DFT results

the reaction RuF5* + Al* → RuF4* + AlF* on Al-terminated RuAl(100); rev-vdW-DF2 (remark: the saddle is only one stage's, and another may be higher; DFT didn't follow the whole path); transition-state Ru–F bond length for the bond being broken 1.92 Å; d_TS(F-Al), forming bond 4.93 Å; modulus of the imaginary harmonic frequency of the transition structure on a rigid slab 35 cm⁻¹; net Bader charge of the adsorbate at the transition state -2.90 e; ZPE correction to the forward barrier -0.01 eV
amorphous In-Ga-Zn oxide (In:Ga:Zn = 1:3:6), O atom (bonded to 2 In, 1 Ga and 1 Zn; 2.65 Å from the defect) at an O vacancy holding one H (charge -1; as H on metal; the missing O was bonded to 2 In, 1 Ga and 1 Zn; nearest metals In at 2.0 Å, Zn at 2.0 Å, Ga at 2.5 Å, In at 2.6 Å and Zn at 3.1 Å); r2SCAN (remark: not checked against measurements; a learned potential made the glass; the structure isn't a minimum in HSE06; metals trap two of the electrons, and in HSE06 such forms are almost never as stable as charge +1; includes a lasting rearrangement of the glass; without the cell's charged background, about 0.2 eV higher per unit of positive charge; with the core hole its sign may differ); O 1s binding energy shift in the initial-state approximation, relative to the O mean in the pristine film -0.37 eV; change in the atom's initial-state O 1s binding energy on introducing the defect 0.15 eV
Ir(MeCp)(cod) adsorbed on Ir(211) precovered with 7.7 O per nm², 1.82 nm² cell, cod: 1,5-cyclooctadiene; RPBE//rev-vdW-DF2 (remark: the same calculation in rev-vdW-DF2 missed its lab check on clean surfaces; an adsorbed state may be short-lived; it binds differently on the clean surface); change in adsorption energy relative to the clean surface (positive = weaker binding) 0.71 eV
antipolar orthorhombic Hf0.5Zr0.5O2 (space group Pbca) in which lanthanum and germanium substitute for 6.25% and 3.12% of the cations, respectively, and 1.56% of the oxygen sites are left empty to compensate, fully relaxed, single Zr15Hf14La2GeO63 SQS; PBEsol (remark: not checked against measurements); total energy relative to the ferroelectric orthorhombic phase (Pca21) -7.7 meV per formula unit
formation of RuO* and chd* from RuO(chd)* on the Ru(0001) facet, chd: 1,3-cyclohexadiene; optB88-vdW//rev-vdW-DF2 (remark: the same calculation in rev-vdW-DF2 missed its lab check; the barrier may be far too high, as the path may not begin at the reactant's lowest pose; only an estimate, as no saddle converged); activation energy (E_a) relative to the adsorbed reactant state 1.49 eV
(111) surface of CaF2, reaction Ca* + 2 F* + Al(CH3)3(g) → Ca vacancy + CaF(CH3)(g) + AlF(CH3)2(g) at a top Ca atom (originally bonded to 7 F), simulation cell with a 1.52 nm² cross-section parallel to the surface; ωB97M-V//r2SCAN+rVV10 (remark: r2SCAN+rVV10 missed its lab check on which materials etch); net reaction energy per atom removed 7.20 eV
hafnium oxide (HfO2), primary knock-on oxygen atom, monoclinic baddeleyite structure, axes a < b < c, β = 99°, bonded to 4 Hf, 192-atom cell at 0 K, kicked along [0.99 -1 -0.94], 71° from pointing at a bonded neighbour, on a line that passes 0.1 Å from the O atom 3.6 Å ahead; r2SCAN molecular dynamics; maximum PKA displacement at a recoil energy of 11.9 eV 2.32 Å
β-gallium oxide, O-site vacancy, 3-coordinate O site, mean O–Ga bond length 1.87 Å, spin-only moments 1 μB (charge +1) and 0 μB (charge 0), charge +1 in a higher-lying local minimum; r2SCAN (remark: one charge is never the lowest (negative U); the host also self-traps holes; such barriers missed their lab check, and real ones can be far lower); Marcus activation energy for hole capture by the defect in charge state 0 0.00 eV
gas-phase reaction ZrF4(NCMe) → ZrF4 + MeCN, NCMe: acetonitrile; a collision-limit estimate on CCSD(T)//PBE0-D3(BJ) (remark: not checked against measurements); log10 of an upper bound on the high-pressure rate constant in s⁻¹ at 200 °C 8.6; log10 of an upper bound on the high-pressure rate constant in s⁻¹ at 300 °C 10.0; log10 of an upper bound on the high-pressure rate constant in s⁻¹ at 400 °C 11.0
gas-phase reaction SnH3(NEtMe) → SnH3(NHMe) + C2H4; ωB97M(2)//PBE0-D3(BJ) (remark: not checked against measurements); reaction enthalpy at 298 K 80.6 kJ mol⁻¹
initially clean Ni(111) after adsorption of 19.2 Cl atoms per nm², removal of one surface atom as Ni(g), simulation cell with a 0.62 nm² cross-section parallel to the surface; rev-vdW-DF2//r2SCAN+rVV10 (remark: not checked against measurements; a lower structure may exist; a rebuilt layer, which a real surface needn't reach; an upper bound; its electronic state is in doubt); E_rem, lowest value among the sites found, any ligands sourced from the surface 4.31 eV
aqueous oxidation of the Ge-Ge bond of Ge(GeH3)(OH)2-GeH3 (a cluster model of germanium) by peracetic acid with HF, 3 additional explicit water molecules, 1 M preassociated etchant, stepwise oxidation; ωB97M-V/SMD//B3LYP-D4 (remark: this method missed its lab check; B3LYP-D4 and ωB97M-V disagree, so the saddle may be misplaced; probably too high, as this functional overestimates saddles with a long O-O bond; ωB97M-V's barriers for Ge and SiGe are far above those from measured etch rates); maximum Gibbs energy rise from the reactants or any minimum to a later transition state at 25 °C 95.2 kJ mol⁻¹; log10 of the reaction rate per bond in 1/s from the Eyring equation at 25 °C with the preassociated etchant complex at 1 M -3.9
amorphous Al2O3 surface at a coverage of 7.2 F atoms per nm², surface Al atom (bonded to 2 F and 2 O; 2.4 Å below the surface's top heavy atom); PBEsol ΔSCF on r2SCAN+rVV10 geometries (remark: its lab check passed, but had no case like this; one small patch, and a learned potential made the glass; the surface is metastable, as it has a lower form); Al 2p3/2 core-level shift with respect to the substrate line 0.73 eV
beta-silicon nitride, defect pair of B substituting for Si and the H interstitial, total magnetic moment 1 μB for q = -1 and 0 μB for q = -2, metastable configuration at q = -1; HSE06 (remark: it has rearranged away from the named sites; one charge is never the lowest (negative U); the pair isn't bound at some charges; such values missed their lab check); spectral width of the emission at T = 0 K (e⁻ capture, initial q = -1) 0.69 eV
CHNH2 adsorbed on Si-terminated CoSi2(111); rev-vdW-DF2; shortest C–Si bond length between adsorbate and surface 1.89 Å; shortest C–Co bond length between adsorbate and surface 2.01 Å; shortest N–Si bond length between adsorbate and surface 2.03 Å; internal C-H bond length of the adsorbate 1.10 Å; internal C-N bond length of the adsorbate 1.50 Å; internal N-H bond length of the adsorbate 1.03 Å
anatase TiO2 (I41/amd), N on O's site next to Y on Ti's site, charge +1, C1 symmetry, atom: the defect's N, with 1 O, 2 Ti and 1 Y as neighbours; r2SCAN; Einstein frequency along the stiffest axis (all other atoms fixed) 856 cm⁻¹; Einstein-oscillator wavenumber ν̃_E for one atom vibrating along its second-stiffest axis in an otherwise rigid lattice 631 cm⁻¹; Einstein-oscillator wavenumber ν̃_E for one atom vibrating along its axis of smallest force constant in an otherwise rigid lattice 254 cm⁻¹
InPtLi2 (No. 216); RPBE + Boltzmann transport with electron-phonon scattering (remark: the same calculation in r2SCAN missed its lab check); intrinsic (phonon-limited) resistivity ρ at 295 K 10.5 μΩ-cm; phonon-limited electron mean free path at 295 K, calculated as ρλ divided by the phonon-limited resistivity 9.39 nm
cyclo[CH(O)CH2CHCHCHCHCH2CH]* → cyclo[C(O)CH2CHCHCHCHCH2CH]* + H* on Cu(111); rev-vdW-DF2 (remark: not checked against measurements); reaction energy with each species adsorbed separately -0.34 eV
single gas-phase pair of neutral Ti and Ir atoms, most stable electronic state found, E = 0 for the dissociated atoms; scalar-relativistic LDA (remark: not checked against measurements); pair potential V(r) at r = 0.3 Å 9471.4 eV; pair potential V(r) at r = 0.35 Å 6329.0 eV; pair potential V(r) at r = 0.4 Å 4325.7 eV; pair potential V(r) at r = 0.45 Å 3029.4 eV; pair potential V(r) at r = 0.5 Å 2178.9 eV; pair potential V(r) at r = 0.6 Å 1196.7 eV
gaseous tetramethoxotitanium (Ti(OMe)4), C atom (bonded to 3 H and O; one of 4 alike), isolated molecule; HSE06 ΔSCF on r2SCAN+rVV10 geometries; vacuum-referenced C 1s core-level binding energy calibrated against one experimental peak 291.99 eV; ΔBE(C 1s) vs. gas-phase CH4 (reference C bonded to 4 H) 1.15 eV
SiCl3N(C(CH3)(NCH3))(CH3)* → SiCl2N(C(CH3)(NCH3))(CH3)* + Cl* on the Ni-terminated δ-Ni2Si(100) surface (b < a < c); optB88-vdW//rev-vdW-DF2 (remark: the same calculation in rev-vdW-DF2 missed its lab check; DFT didn't follow the whole path); E_a,app (from the gas-phase reactant) -1.20 eV
B–Cl bond cleavage in adsorbed BCl on Rh(111), leaving B* and Cl*; rev-vdW-DF2 (remark: not checked against measurements); reaction energy with each species adsorbed separately 0.24 eV
monoclinic ZrO2 (P21/c), interstitial F next to interstitial H, charge +1, spin 1/2, about C1 symmetry, nucleus: Zr with 7 O at 2.05 to 2.28 Å, 4.29 Å from the atom with the most spin; r2SCAN on HSE06 geometries (remark: the isotropic part lacks core polarization; in a test radical the isotropic part was over 25% off the all-electron value); anisotropic component (A∥ − A_iso)/2 of the ⁹¹Zr hyperfine tensor -3.13 MHz
an intermediate of the gas-phase ligand exchange Ir(acac)(CO)2 + AlCl3 → IrCl(CO)2 + Al(acac)Cl2, singlet, with both the old and the new bonds; acac: acetylacetonate; ωB97X-D3(BJ); Ir-O bond length (bond that breaks during the reaction) 2.12 Å; Mayer bond order of the reaction's scissile Ir–O bond 0.25; Al-Cl bond length (bond that breaks during the reaction) 2.48 Å; Mayer bond order of the reaction's scissile Al–Cl bond 0.50; d(Ir–Cl) for the bond formed by the reaction 2.34 Å; iridium-chlorine bond order from Mayer analysis for the bond that the reaction forms 0.59